First-principles data

Crystal & Symmetry & Case & Theory & Result \\
\hline
Hg2SnSiAs4 & I-4 & -1% biaxial strain in the (001) plane & DFT (r2SCAN) & energy relative to the unstrained cell 1.266 meV/atom; mean in-plane stress, positive in tension -0.781 GPa \\
Rb2CuAgZn2Se4 & C2/m & -0.8% uniaxial strain along [100] & WC & computed band gap 1.54 eV \\